Formula	Case	Theory	Remark	Lower limit of log_10[R_uptake(W(110))/R_uptake(SiOCH)] at 150 °C	Upper limit of log10 of the uptake rate on W(110) over that on SiOCH at 150 °C
bare W(110) versus methylated amorphous SiO2 (a model of SiOCH), with 2.8 Si-CH3 and 1.4 OH per nm²	initial uptake of bis(ethylcyclopentadienyl)ruthenium after the inhibitor acetylacetone (enol) (100 Pa; a layer with a one-molecule gap in each cell wherever it stays), precursor at 10 Pa	transition-state theory on rev-vdW-DF2//r²SCAN+rVV10 (no better than guessing on published processes)	this method missed its lab check on sticking probabilities; first steps on ideal surfaces, not a film's selectivity; one patch of a glass that a learned potential made; the limits are for a further step that takes 1 s or no time; the slab may have a lower form; this approach missed its lab check on selectivity; uptake on SiOCH may be too high; uptake on W(110) may be too high	19.1	22.0